DFT results

crystal & symmetry & theory & orientationally averaged effective hole mass (harmonic average) [m0] \\
\hline
SrCaSn$_2$Te$_2$S$_2$ & #10 & HSE06 hybrid DFT & 0.307 \\